Simulation summary

formula & symmetry & case & method & ΔE$_{sub}$ [eV] \\
\hline
La2Zn3Al6 & P31m & Zr substituting for La, 1 in 6 & HSE & 1.55 \\